First-principles data

Within r²SCAN, Co solute at the hcp Ru (213̄1) twin boundary (substitutional (Ru replaced), solute loading 1.07 atoms per nm²) is found to have a minimum Co-Ru distance of 2.32 Å, a Q_Bader of solute Co of 0.16 e and a GB expansion along the plane normal, referenced to the clean GB of -0.03 Å.